DFT results

formula & space group & system & measured & functional & remark & result \\
\hline
US2O9 & P-1 & neutral O vacancy (site 4 of 9), 24-atom cell & - & DFT-PBEsol & - & average outward displacement of the defect's nearest neighbors -0.099 Å; maximum host-atom displacement 0.319 Å \\
Sc4CuC2Sb & P-6m2 & neutral vacant Sc site (site 2 of 2), 32-atom simulation cell & - & DFT-r2SCAN & - & density of states within about 0.4 eV of the Fermi energy 0.351 states/eV per atom \\
HfNb2Sn & P21/m & (010) slab, 3.6 Å thick film & - & r²SCAN+D3(BJ)+SOC & - & density of states within about 0.2 eV of the Fermi energy 0.977 states/eV per atom \\
BaPdSbO6 & P312 & - & - & DFT-PBEsol & without LO-TO splitting & maximum zone-center phonon frequency (no LO-TO splitting) 620 1/cm \\
Al & P4132 & (001) slab, 8.7 Å thick film & bulk Al (Fm-3m): band gap 0 eV (a metal, no gap) & DFT-HSE06 & - & calculated bandgap 0.00 eV \\
GeAs2 & C2/m & - & - & DFT-PBEsol & - & density of states within about 0.4 eV of the Fermi energy 0.424 states/eV per atom; enthalpy of mixing ΔH_mix with respect to pure R-3m germanium and R-3m arsenic -29.22 meV/atom \\
NbPt2 & I4/mmm & (110) slab, 9.6 Å thick film & - & DFT-PBEsol & - & E_vac − E_F 4.92 eV \\
LiSr4Fe3O12 & Im-3m & - & - & DFT-HSE06 & - & largest atomic spin magnetic moment 2.908 Bohr magnetons \\
Mg3HfNi4 & P4/mmm & neutral vacant Mg site (next to 1 Hf, 5 Mg and 8 Ni), 32-atom host supercell, chemical potentials taken from the elemental phases & - & r²SCAN+SOC & doubtful: it includes the strain energy of another functional's geometry & E_f 2.34 eV \\
ScZrS & P4/nmm & neutral Sc on the S site, 24-atom simulation cell & - & DFT-PBEsol & - & density of states within about 0.4 eV of the Fermi energy 0.836 states/eV per atom \\
Hf3O & P6322 & (11-20) slab, 11.0 Å thick film & - & r²SCAN+D3(BJ) & - & E_vac − E_F 3.45 eV \\
NaCrF6 & Fm-3m & - & - & DFT-PBEsol & - & second-order elastic constant C44 3.33 GPa; largest atomic spin magnetic moment 0.868 Bohr magnetons; ν_H 0.332 \\
K2Pb2Ge2O7 & P-3 & (10-10) slab, 15.0 Å thick film & - & HISS & - & calculated min. direct gap 4.300 eV \\
CdAs2 & I4122 & - & band gap 1.0 eV (298 K) & DFT-HSE06 & - & calculated width of the largest electronic gap close to E_F 0.953 eV; calculated energy separation between the highest filled and lowest empty states 0.953 eV \\
Sc2SbAsSTe5 & - & sheet & - & revTPSS & doubtful & ionisation energy 4.94 eV \\
HfZr2Se2Te4 & Cm & - & - & LAK & - & calculated bandgap 0.00 eV \\
InAlGaNAs2 & P1 & - & - & mBEEF & - & density of states within about 0.4 eV of the Fermi energy 0.062 states/eV per atom \\
Zr5CSb3 & P63/mcm & Na substituting for Zr (17-fold site), 1/20 substitution & - & DFT-PBEsol & - & density of states within about 0.4 eV of the Fermi energy 0.481 states/eV per atom \\
RbLiTeCl6 & P312 & - & - & DFT-r2SCAN & - & volume per atom 31.3 Å³/atom \\
SrI2 & R-3m & Se substituting for I (site 2 of 2), 1/16 substitution & - & r²SCAN+D3(BJ) & doubtful: two programs disagree under rVV10 & largest atomic spin magnetic moment 0.713 Bohr magnetons \\
SrInP & - & (100) film, film thickness ~7 Å, plane indexed on the ordered lattice & - & DFT-HSE06 & - & calculated bandgap 0.00 eV \\
Cd2GeAs4 & Pnma & Al substituting for Ge, 1/4 substitution & - & PBEsol+D3 & doubtful: it includes the strain energy of another functional's geometry & substitution energy -0.28 eV \\
Ca5Ga & P4/mmm & (110) slab, 10.6 Å thick film & - & r²SCAN+D4 & - & density of states within about 0.2 eV of the Fermi energy 0.866 states/eV per atom \\
Si4CGe3 & I-42m & (100) slab, 13.1 Å thick film & - & DFT-r2SCAN & - & E_vac − E_CBM 4.76 eV \\